DFT results

Task: estimate the EAM (force field) result for tetragonal CoPt₂Ni [P4/mmm] (remark: without LO-TO splitting).
Answer: highest-frequency Γ mode without LO–TO splitting 245 cm⁻¹

Q: What does DFT (LDA) give for rhombohedral graphite (carbon) [R-3m] (remark: without LO-TO splitting)?
A: The highest-frequency Γ mode without LO–TO splitting is 1591 cm⁻¹.
Experiment gives C (diamond, Fd-3m) a highest zone-centre phonon of 1332 cm⁻¹ (single crystal, Raman).